Within r²SCAN+rVV10, UHf4N6 in Cmcm is found to have a density of 12.70 g/cm³, an energy above competing phases of 14 meV/atom, a cohesive energy of 7.54 eV/atom and a states at Fermi level of 0.28 per eV per atom.